DFT results

Within DFT (r2SCAN), the Σ5 (310)[001] symmetric tilt CSL boundary in L1₂ Al₃Sc with Sc substituted by S (one solute atom per 1.06 nm²) (remark: not checked against measurements; the solute relaxes over 1 Å off that site) is found to have a solute segregation energy to the energetically preferred site from a substitutional site in bulk Al₃Sc (negative if bound) of -1.74 eV.
Within r²SCAN-D4//ωB97X-D3(BJ), the HfO + Cl⁺ + 2e⁻ channel in the electron ionization of gas-phase HfOCl (remark: not checked against measurements) is found to have a thermodynamic threshold (T = 0 K) of 17.80 eV.
the gas-phase dissociation SnMe(OMe)3⁻ → SnMe(OMe)2 + OCH3⁻ was studied in ωB97M-V//ωB97X-D3(BJ) (remark: not checked against measurements), where its ΔE_diss(0 K) equals 2.38 eV.
Within optB88-vdW//r²SCAN+rVV10, the reaction O-H* + Ru(tmm)(CO)3 → O-Ru(CO)3(tmm·H)* (Ru(tmm)(CO)3 = tricarbonyl(trimethylenemethane)ruthenium) at a full inhibitor layer of butyltrihydroxysilane (bound by Si(nBu)(OH)3 → SiC4H11O3* + H*; 2.8 per nm²) on SiOCH model surface of methylated a-SiO₂ (2.8 Si-CH₃/nm², 1.4 OH/nm²) (1.45 nm² cell) (remark: not checked against measurements; from a constrained structure, not a true saddle; one patch of a glass that a learned potential made; the slab may have a lower form; the true top may be higher) is found to have an apparent activation energy relative to the separated reactants of 1.38 eV, a reaction barrier from the adsorbed state of 2.20 eV and an inhibitor-induced shift in transition-state energy (inhibited minus uninhibited surface, each at its best site) of 1.15 eV.
wurtzite GaN with B on 8.33% of the cation sites (stress-free, one quasi-random Ga44B4N48 cell, lowest unconstrained path found for polarization reversal in 48 formula units) was studied in HSE06 on r²SCAN+rVV10 geometries, where its calculated band gap (at the transition state) equals 3.29 eV.
Within RPBE, Ni2ZnGe (Fm-3m) (remark: not checked against measurements) is found to have a λ_ep of 0.954, a transport electron-phonon coupling constant λ_tr of 1.23 and a logarithmically averaged phonon energy ħω_log of 7.16 meV.
Within DD-RSH-CAM, Sn on the Al site in zinc-blende AlSb (remark: a lower state may be missing; a charge may not be stable; this method missed its lab check on levels) is found to have a 300 K emission peak width (FWHM) for capture of a VBM hole by the 0 charge state of 0.21 eV.
Within RPBE//r²SCAN+rVV10, the reaction La* + 3 F* + 2 H(Me2amd)(g) → La vacancy + LaF(Me2amd)2(g) + 2 HF(g) (Me2amd = N,N'-dimethylacetamidinate) at a top La atom (originally bonded to 9 F) on (0001)-oriented LaF₃ surface (1.33 nm² cell) (remark: r2SCAN+rVV10 missed its lab check on which materials etch) is found to have an overall reaction energy per removed atom of 4.41 eV.
Within r²SCAN-D4//ωB97X-D3(BJ), the dipolar dissociation (DD) channel e⁻ + AlClI → I⁻ + [AlCl]⁺ + e⁻ (gas phase) (remark: not checked against measurements) is found to have a thermodynamic threshold (T = 0 K) of 7.88 eV.
Within r²SCAN + T-matrix and Boltzmann transport, Fe on the Al site in B3 AlAs (charge -1, 4 unpaired electrons, no free-carrier scattering, 1e20 defects/cm³) (remark: this method missed its lab check on dopants that give free carriers; the defect's scattering is probably a little low; leaves out scattering by the defect's spin or reorientation) is found to have a mean phonon relaxation rate due to defect scattering at 0.5 THz of 0.013 ns⁻¹, a mean phonon relaxation rate due to defect scattering at 1 THz of 0.25 ns⁻¹, a mean phonon relaxation rate due to defect scattering at 1.5 THz of 1.9 ns⁻¹, a mean phonon relaxation rate due to defect scattering at 2 THz of 24 ns⁻¹, a mean phonon relaxation rate due to defect scattering at 3 THz of 61 ns⁻¹ and a mean phonon relaxation rate due to defect scattering at 4 THz of 44 ns⁻¹.
An O atom (bonded to 1 In and 2 Ga at 1.82 to 2.06 Å) in amorphous indium gallium zinc oxide with an atomic ratio of In:Ga:Zn = 1:4:1 (defect-free, quenched sample 2) was studied in LAK on r²SCAN geometries (remark: such values missed their lab check; a learned potential made the glass; the sign means little, as η is near 1), where its nuclear quadrupole coupling constant C_Q of ¹⁷O equals -4.25 MHz.
Within r²SCAN+rVV10, an adsorbed iridium cluster of 5 atoms on clean TaC(100) (lowest heaped or upright form) is found to have a closest Ir···Ir contact within the cluster of 2.59 angstrom, a distance to the nearest surface C atom of 1.92 angstrom, an overall charge state of the cluster from Bader charge analysis of -1.94 e, a m_s of the cluster (Hirshfeld, net) of 0.0 μB and an adhesion energy relative to the free cluster frozen in its supported geometry (positive = bound) of 16.93 eV.
Within hybrid DFT (HSE06), O vacancy in the vicinity of the a-InGaZnO₄/a-SiO₂ interface (5.6 Å into the amorphous SiO2 from interface 1, at a site bonded to 2 Si) (remark: one site in one model; one charge is only metastable; not converged with the cell's size; this method missed its lab check) is found to have a +1/0 CTL referenced to the VBM of amorphous SiO₂ of 4.39 eV and a (+1/0) charge transition level below the CBM of amorphous SiO₂ of 3.08 eV.
wurtzite GaN co-doped with Zn (33.3% of cation sites) and Nb (16.7% of cation sites) (stress-free, one quasi-random Ga24Zn16Nb8N48 cell, lowest unconstrained path found for polarization reversal in 48 formula units) was studied in DFT-PBEsol (remark: not checked against measurements), where its polarization reversal barrier equals 53.4 meV per formula unit.
Within scalar-relativistic r²SCAN, the Mo–Pb pair (neutral atoms, isolated) (lowest electronic state found) is found to have a highest occupied orbital eigenvalue ε_H at 0.4 Å of -3.27 eV, a highest occupied orbital eigenvalue ε_H at 0.45 Å of -2.97 eV, a highest occupied orbital eigenvalue ε_H at 0.5 Å of -4.02 eV, a highest occupied orbital eigenvalue ε_H at 0.6 Å of -5.02 eV, a highest occupied orbital eigenvalue ε_H at 0.7 Å of -4.80 eV and a highest occupied orbital eigenvalue ε_H at 0.8 Å of -4.63 eV.
Within optB88-vdW//rev-vdW-DF2, the reaction BN* → B* + N* on Mo(110) (remark: not checked against measurements) is found to have a reaction energy at infinite separation of the adsorbed species of 0.49 eV.
The initial uptake of tetrakis(dimethylamido)hafnium after the inhibitor (dimethylamino)trimethylsilane (100 Pa; a full layer wherever it stays) on bare Ru(0001) versus amorphous HfO2 with 6.7 OH per nm² (precursor at 10 Pa) was studied in transition-state theory on rev-vdW-DF2//r²SCAN+rVV10 (no better than guessing on published processes) (remark: this method missed its lab check on sticking probabilities; first steps on ideal surfaces, not a film's selectivity; one patch of a glass that a learned potential made; the limits are for a further step that takes 1 s or no time; this approach missed its lab check on selectivity; uptake on HfO2 is rough; uptake on Ru(0001) may be too high), where its lower estimate of log10 of the relative uptake rate, Ru(0001) vs. HfO₂, at T = 150 °C equals -8.5, its lower estimate of log10 of the relative uptake rate, Ru(0001) vs. HfO₂, at T = 250 °C equals -6.7, its log10(uptake rate on Ru(0001) / uptake rate on HfO₂) at 150 °C, upper limit equals 4.5 and its log10(uptake rate on Ru(0001) / uptake rate on HfO₂) at 250 °C, upper limit equals 3.6.
Within DFT-PBEsol, an NbOI2-type monolayer of NbOCl2 (at +2% strain along the metal-oxygen chain axis with the other axis held, relaxed from a polar start) (remark: not checked against measurements) is found to have a lattice constant along the metal-oxygen chain axis of 3.946 Å, a lattice constant along the halogen-bridged axis of 6.650 Å, a distance between the top and bottom atomic planes of 3.85 angstrom, a metal dimerization (long minus short metal-metal distance across the halogen bridges) of 0.792 Å, a 2D polarisation P_∥ parallel to the layer of 204 pC/m and a Z_eff per metal atom over its polar displacement of 9.3 e.
(100) cleavage of Ir (Fm-3m) (cut between atomic planes 1.92 Å apart) was studied in DFT (r2SCAN), where its tensile stress across the cleavage plane when rigidly opened by 1.05 Å equals 34.2 GPa, its tensile stress across the cleavage plane when rigidly opened by 1.4 Å equals 22.9 GPa, its tensile stress across the cleavage plane when rigidly opened by 1.9 Å equals 11.6 GPa, its tensile stress across the cleavage plane when rigidly opened by 2.6 Å equals 3.96 GPa and its tensile stress across the cleavage plane when rigidly opened by 3.6 Å equals 0.78 GPa.
Within LAK, NbNiP2 (Pnma) (r2SCAN structure, axes b < a < c) is found to have a ⟨v_F⟩ of 3.99 ×10⁵ m/s.
(cyclopentadienyl)tris(dimethylamido)hafnium adsorbed on a full inhibitor layer of iodoethane (bound by EtI → C2H5* + I*; 1.7 per nm²), less one molecule per cell, on amorphous HfO₂ surface with an OH density of 6.7 nm⁻² (1.19 nm² cell) was studied in ωB97M-V//r²SCAN+rVV10 (remark: not checked against measurements; one patch of a glass that a learned potential made), where its molecular adsorption energy (negative if bound) equals -1.52 eV.
the gas-phase reaction Ru(CO)4(PF3) → Ru(CO)3(PF3) + CO was studied in a collision-limit estimate on ωB97M(2)//PBE0-D3(BJ) (remark: not checked against measurements), where its log10 of the upper-bound first-order rate constant (s⁻¹) in the high-pressure limit at 200 °C equals 1.3, its log10 of the upper-bound first-order rate constant (s⁻¹) in the high-pressure limit at 300 °C equals 4.1 and its log10 of the upper-bound first-order rate constant (s⁻¹) in the high-pressure limit at 400 °C equals 6.1.
Within rev-vdW-DF2, SiH3OC(CF3)(CHC(CF3)(O)) adsorbed on Rh(211) (remark: this method missed its lab check; some starts fell apart, so it may be short-lived) is found to have an adsorbate binding energy (negative = attractive) of -2.41 eV and a ΔE_f (references: H₂O(g), CH₄(g), SiH₄(g), HF(g), H₂(g)) of 7.11 eV.
Within PBE0-D3(BJ)//ωB97X-D3(BJ), gaseous GeCl3(NC4H8) (name: trichloro(pyrrolidino)germane) (remark: not checked against measurements) is found to have an ionization energy without geometry relaxation of 8.89 eV, a first adiabatic ionization energy of 8.00 eV, an adiabatic electron affinity (EA_a) of 1.43 eV and a negative-ion vertical detachment energy of 3.11 eV.
Within DFT (r2SCAN), the Se–F complex (Se_Si–Fᵢ) in c-Si (charge +1, C1 symmetry, atom: the defect's F, with 1 Si as neighbours) is found to have a single-atom spring constant k_max along the stiffest direction with all other atoms clamped of 31.1 eV/Å², an on-site force constant along the intermediate principal axis (all other atoms fixed) of 1.17 eV/Å² and an on-site force constant along the softest direction (all other atoms fixed) of 0.72 eV/Å².
CH₂CHCH(ads) → CHCHCH(ads) + H(ads) on Si-terminated TaSi₂(10-12) was studied in rev-vdW-DF2, where its C-H bond length in the transition state (breaking bond) equals 1.41 angstrom, its transition-state imaginary-mode wavenumber with immobile slab atoms, sign dropped equals 775 cm-1, its net charge on the adsorbate at the saddle point (Bader partitioning) equals -1.71 e and its zero-point energy contribution to the forward activation barrier equals -0.13 eV.
Within rev-vdW-DF2//r²SCAN+rVV10, the reaction SiMe2(NMe2)2 → SiMe2(NMe2)* + NMe2* (with further changes of bonds; SiMe2(NMe2)2 = bis(dimethylamino)dimethylsilane) on clean C54-TiSi₂(001) surface (1.57 nm² cell) (remark: not checked against measurements; other bonds change too; the slab has a lower form) is found to have an adsorbed-product state energy with respect to the isolated reactants of -1.83 eV.
Within LAK on r²SCAN geometries, an O atom (bonded to 2 Ga and 1 Zn; 2.57 Å from the defect) at an O vacancy holding one H (charge -1; as H on metal; the missing O was bonded to 1 Ga and 2 Zn; nearest metals Ga at 1.8 Å, Zn at 2.0 Å, Zn at 2.6 Å, Zn at 3.2 Å and Zn at 3.7 Å) in amorphous indium gallium zinc oxide with an atomic ratio of In:Ga:Zn = 1:1:2 (remark: such values missed their lab check; a learned potential made the glass; it may ionize in a larger cell; metals trap two of the electrons, and in HSE06 such forms are almost never as stable as charge +1; includes a lasting rearrangement of the glass) is found to have a nuclear quadrupole coupling constant C_Q of ¹⁷O of 5.03 MHz.
Within ωB97M-V//ωB97X-D3(BJ), the gas-phase dissociation Zr(NEtMe)4 → Zr(NEtMe)3 + NEtMe (remark: not checked against measurements) is found to have an energy required to break the bond at T = 0 K of 3.85 eV.
One Ne atom in a-HfSiO₄ (at one cell's bottleneck, in a ring of 4 Hf, 2 Si and 6 O atoms, centred 1.99 Å from the nearest atom of the undisturbed glass, closest contact Ne to O 2.41 Å, at the transition state) was studied in r²SCAN+rVV10 (remark: a learned potential made the glass), where its QTAIM charge of Ne equals -0.04 e, its maximum displacement magnitude among the glass matrix atoms equals 0.43 angstrom and its energy cost of deforming the glass equals 0.19 eV.
AlH₃ adsorbed on the Al/Ir-terminated IrAl(110) surface was studied in optB88-vdW//rev-vdW-DF2 (remark: the same calculation in rev-vdW-DF2 missed its lab check; a bond is so stretched that an adsorbate may be little more than its pieces), where its adsorbate binding energy (negative = attractive) equals -3.50 eV and its E_f relative to Al(s) and H₂(g) equals -2.29 eV.
Within DFT (r2SCAN), an O atom (bonded to 4 In; 3.06 Å from the defect) at an O vacancy (charge 0; the missing O was bonded to 4 In; nearest metals In at 1.8 Å, In at 2.0 Å, In at 2.6 Å, In at 3.0 Å and In at 3.7 Å) in amorphous In₂O₃ (remark: not checked against measurements; a learned potential made the glass; it may ionize in a larger cell; with the core hole its sign may differ) is found to have an initial-state O 1s core-level binding energy shift relative to the O average in the defect-free film of 0.26 eV and an initial-state O 1s core-level shift (CLS) from the same atom's binding energy in the pristine structure of 0.06 eV.